{"formula": "orthorhombic BaZnPbGa2", "sg": "Imm2, no. 44", "xc": "HSE12s", "atomic volume [Å³/atom]": 25.4}
{"formula": "rhombohedral RuCoSi4", "sg": "R-3m, no. 166", "case": "at p = 15 GPa", "xc": "PET-OMat-S (machine-learned potential)", "atomic volume [Å³/atom]": 13.0}
{"formula": "Yb3InC", "sg": "Pm-3m", "case": "-1.5% uniaxial strain along [111]", "xc": "CHGNet 0.3.0 (machine-learned potential)", "atomic volume [Å³/atom]": 25.3}
{"formula": "Pd3Ni2", "sg": "C2/c", "case": "spins alternating (001) planes", "xc": "r2SCAN", "atomic volume [Å³/atom]": 13.5}